* zinc oxide, pair made of Zn-site Na and Zn-site Na (Na$_\text{Zn}$–Na$_\text{Zn}$), charge -1, spin 1/2, about Cs symmetry, nucleus: Zn with 4 O at 1.93 to 2.00 Å, 4.59 Å from the atom with the most spin, mean of 2 alike: hybrid DFT (HSE06) (remark: the isotropic part lacks core polarization) ⁶⁷Zn isotropic hyperfine interaction A$_{iso}$ -1.25 MHz, ⁶⁷Zn anisotropic hyperfine constant b (A∥ = a + 2b) 0.17 MHz